DFT results

With optB88-vdW, we obtain for BaPtIrGa2 [I-4m2] a mean density of states in a window of roughly ±0.2 eV centred on EF of 0.420 states/eV per atom. Calculations on CsBiF4 [C2] with HSE (remark: doubtful: it relaxed to a cell whose proportions differ from the given one's by over 8%) yield a calculated minimum direct band gap of 6.424 eV and a hole eff. mass (directional harmonic avg.) of 3.122 m0. Calculations on LiHg2TlSe4 [I-42m] with HSE yield a formation energy of -0.5 eV/atom. With r²SCAN, we obtain for Sn2Ge2Si3 [R3m] (ε_biax = +1.6% in the (0001) plane, all other strains zero) an average nearest-neighbour interatomic distance of 2.478 Å, a shortest Ge–neighbor distance in the first coordination shell of 2.398 Å and a distance from germanium to the furthest atom in its first coordination sphere of 2.652 Å. Calculations on HfTi2VO8 [C222] (biaxially strained by +0.8% in the (100) plane) with r²SCAN yield a length of lattice vector a of 5.375 Å, a unit cell dimension b of 9.778 Å, a cell parameter along the c axis of 5.471 Å, a density of 5.234 g/cm3, an average nearest-neighbour interatomic distance of 1.949 Å and a shortest V–neighbor distance in the first coordination shell of 1.917 Å. Calculations on MnFeNi4Ga2 [P4/mmm] with MACE-MPA-0 (machine-learned potential) yield a bulk modulus K of 160 GPa. Calculations on TaNb4C5 [R-3m] (at 6 GPa) with r²SCAN yield a length of lattice vector a of 3.147 Å, a cell parameter along the c axis of 38.57 Å, a density of 9.226 g/cm3, an average nearest-neighbour interatomic distance of 2.221 Å and a ⟨dNN⟩ (C site, 6-fold coordination) of 2.226 Å. With GGA-PBEsol, we obtain for V2Mn3Co [R-3m] a formation energy of -0.1 eV/atom.